Computed values

Task: estimate the DFT (PBE) result for intermetallic ZnPt3 in P4/mmm (on the lattice of FePt3).
Answer: DOS near E_F (about ±0.4 eV) 0.744 states/eV per atom

Task: estimate the DFT (r2SCAN) result for TaNbN2 (tantalum niobium nitride) in P-6 (+2% uniaxial strain along [0001]).
Answer: DOS near E_F (about ±0.4 eV) 0.114 states/eV per atom

Task: estimate the DFT (r2SCAN) result for Hf3TiSe4Te4 in P3m1.
Answer: DOS near E_F (about ±0.4 eV) 0.228 states/eV per atom

Task: estimate the GFN1-xTB (tight binding) result for CoNb3S6 (cobalt niobium sulfide) in P6322 (-1.5% biaxial strain in the (0001) plane).
Answer: DOS near E_F (about ±0.4 eV) 0.769 states/eV per atom, strain energy per atom 2.469 meV per atom and mean in-plane stress (negative in compression) -2.130 GPa

Task: estimate the PW91 result for Mo3Ti3C4Si2 in P3m1 (-0.8% biaxial strain in the (0001) plane).
Answer: DOS near E_F (about ±0.4 eV) 0.496 states/eV per atom

Q: What does PW91 give for W2TiVO8 in Pmmm (remark: doubtful)?
A: The DOS near E_F (about ±0.4 eV) is 0.610 states/eV per atom.

Task: estimate the DFT (PBEsol) result for Nb3HfSi2C6 in P3m1.
Answer: DOS near E_F (about ±0.4 eV) 0.289 states/eV per atom

Task: estimate the DFT (PBEsol) result for V2TaNbO8 (vanadium tantalum niobium oxide) in Imm2 (spins alternating (001) planes) (remark: doubtful).
Answer: DOS near E_F (about ±0.4 eV) 0.522 states/eV per atom

Task: estimate the revTPSS result for ReMo3S7Te in Cm (+1.5% biaxial strain in the (100) plane).
Answer: DOS near E_F (about ±0.4 eV) 0.245 states/eV per atom

Q: What does DFT (PBEsol) give for intermetallic MgAl in Imma?
A: The DOS near E_F (about ±0.4 eV) is 0.419 states/eV per atom.

Q: What does DFT (PBEsol) give for 4H-BaRuO3 in P63/mmc (+1% biaxial strain in the (0001) plane) (remark: doubtful)?
A: The DOS near E_F (about ±0.4 eV) is 0.598 states/eV per atom and the strain energy per atom is 2.088 meV per atom.

Q: What does DFT (PBEsol) give for Ag2GeO3 in Cmc21 (remark: doubtful)?
A: The DOS near E_F (about ±0.4 eV) is 0.069 states/eV per atom.

Task: estimate the DFT (PBE) result for Ga3Al3N5As in Cm (-2% biaxial strain in the (010) plane).
Answer: DOS near E_F (about ±0.4 eV) 0.030 states/eV per atom, strain energy per atom 7.947 meV per atom and mean in-plane stress (negative in compression) -5.081 GPa

Task: estimate the WC result for HfTaWC3 (hafnium tantalum tungsten carbide) in C2/c.
Answer: DOS near E_F (about ±0.4 eV) 0.353 states/eV per atom

Task: estimate the DFT (LDA) result for Ti6AlInC2 in Pmma (+3% biaxial strain in the (100) plane, other dimensions held).
Answer: DOS near E_F (about ±0.4 eV) 0.752 states/eV per atom

Q: What does DFT (r2SCAN) give for Hf8C3N3 in C2/m (-1% biaxial strain in the (001) plane)?
A: The DOS near E_F (about ±0.4 eV) is 0.421 states/eV per atom, the strain energy per atom is 3.329 meV per atom and the mean in-plane stress (negative in compression) is -3.987 GPa.

Q: What does r²SCAN+rVV10 give for IrNi7Ge2Si6 in Pm?
A: The DOS near E_F (about ±0.4 eV) is 0.279 states/eV per atom.

Task: estimate the DFT (r2SCAN) result for intermetallic Ni2SnBi in P-6m2 (at 4 GPa).
Answer: DOS near E_F (about ±0.4 eV) 0.500 states/eV per atom

Task: estimate the DFT (LDA) result for VNbO4 (vanadium niobium oxide) in Pmma (+1.5% uniaxial strain along [010]).
Answer: DOS near E_F (about ±0.4 eV) 0.450 states/eV per atom, electron spin polarization in an energy window around E_F 42.02 % and largest local spin magnetic moment μ_spin 1.401 Bohr magnetons

Task: estimate the DFT (PBEsol) result for Hf3Al3C5 (hafnium aluminum carbide) in P63/mmc (-1% biaxial strain in the (0001) plane).
Answer: DOS near E_F (about ±0.4 eV) 0.081 states/eV per atom, strain energy per atom 3.869 meV per atom and mean in-plane stress (negative in compression) -5.402 GPa

Task: estimate the DFT (PBEsol) result for NaYPd10 in P6/mmm (-0.8% uniaxial strain along [0001]).
Answer: DOS near E_F (about ±0.4 eV) 0.819 states/eV per atom, strain energy per atom 0.651 meV per atom and uniaxial stress σ (positive in tension) -1.640 GPa

Task: estimate the DFT (r2SCAN) result for Ti2IrNiSi2 in Pmn21.
Answer: DOS near E_F (about ±0.4 eV) 0.602 states/eV per atom

Task: estimate the PBE+D3(BJ) result for WMo2VS8 (tungsten molybdenum vanadium sulfide) in Imm2 (+1.5% shear strain between [001] and [010]).
Answer: DOS near E_F (about ±0.4 eV) 0.235 states/eV per atom, strain energy per atom 0.220 meV per atom and shearing stress 0.275 GPa

Q: What does DFT (PBE) give for ZrNbTi2O8 (zirconium niobium titanium oxide) in C222 (+2.4% biaxial strain in the (010) plane, other dimensions held) (remark: doubtful: the average over energy may be far from the value at the Fermi level itself, and can even change the other way)?
A: The DOS near E_F (about ±0.4 eV) is 0.350 states/eV per atom.